Computed values

At the harmonic transition-state theory on optB88-vdW//rev-vdW-DF2 level, the reaction Ti(cyclo[CCHCHCHCH])Cl3* → TiCl3* + cyclo[CCHCHCHCH]* on Si/Ti-terminated C54-TiSi2(131) (axes a < b < c) (remark: the same calculation in rev-vdW-DF2 missed its lab check on barriers; the saddle has no imaginary mode on a rigid slab; close to its periodic image, so may depend on the cell's size; the barrier may be too low, as DFT didn't follow the whole path; the saddle is mainly another motion than the bond's breaking) shows a log10 of the backward rate constant in s⁻¹ (300 °C, per site at unit coverages) of -10.6. According to harmonic transition-state theory on rev-vdW-DF2, SiH4(a) → SiH3(a) + H(a) on the Mo(321) surface with a preadsorbed chlorine density of 7.2 atoms/nm² (1.11 nm² cell) (remark: this method missed its lab check on clean surfaces' barriers) has a log10 of the backward rate constant in s⁻¹ (300 °C, per site at unit coverages) of -0.1 and a log10 of the reaction probability per collision from the gas (300 °C, if the layer doesn't block it) of 0.0. According to harmonic transition-state theory on optB88-vdW//rev-vdW-DF2, the reaction Al(C2H5)3* + Ti(CH3)Cl3* → Al(C2H5)3Cl* + Ti(CH3)Cl2* on Al-terminated Al3Ti(110) (remark: the same calculation in rev-vdW-DF2 missed its lab check on barriers; the path's real top is probably higher; only an estimate, as no saddle converged; a reactant or product has no intact minimum) has a log10 of the backward rate constant in s⁻¹ (300 °C, per site at unit coverages) of 6.8. According to harmonic transition-state theory on rev-vdW-DF2, the reaction Ru(CH3CH)Cp(CO)2* → RuCp(CO)2* + CH3CH* on Ru(10-11) (remark: this method missed its lab check on barriers; a lower path, on which other bonds change too, may exist) has a log10 of the backward rate constant in s⁻¹ (300 °C, per site at unit coverages) of 6.4. At the harmonic transition-state theory on RPBE//rev-vdW-DF2 level, the reaction SiH3N(C(CH3)(NCH(CH3)2))(CH(CH3)2)* → SiH2N(C(CH3)(NCH(CH3)2))(CH(CH3)2)* + H* on Cu(111) shows a log10 of the backward rate constant in s⁻¹ (300 °C, per site at unit coverages) of 5.7 and a log10 of the reaction probability per collision from the gas (300 °C) of -17.8. According to harmonic transition-state theory on rev-vdW-DF2, the surface reaction SiI2N(C(CH3)(NCH(CH3)2))(CH(CH3)2)(ads) → iPr-amd(ads) + SiI2(ads) on the Co/Si termination of CoSi2(110) (iPr-amd: N,N'-diisopropylacetamidinate) (remark: this method missed its lab check on barriers; an adsorbate has partly split; further bonds break past the saddle) has a log10 of the backward rate constant in s⁻¹ (300 °C, per site at unit coverages) of 2.0. At the harmonic transition-state theory on rev-vdW-DF2 level, the step cyclo[C(CH3)(SiI3)CHCHCHCH]* → (MeCp)* + SiI3* on scandium/silicon-terminated ScSi(010) (axes c < a < b) (remark: this method missed its lab check on barriers; it probably has a faster way to split; only an estimate, as no saddle converged; a reactant or product has no intact minimum) shows a log10 of the backward rate constant in s⁻¹ (300 °C, per site at unit coverages) of -17.3. According to harmonic transition-state theory on RPBE//rev-vdW-DF2, the reaction NiCp(NO)* → Ni(Cp)* + NO* on Al-terminated NiAl(100) (remark: it probably has a faster way to split; no saddle, as the path falls straight to the products) has a log10 of the backward rate constant in s⁻¹ (300 °C, per site at unit coverages) of -4.3 and a log10 of the reaction probability per collision from the gas (300 °C) of 0.0.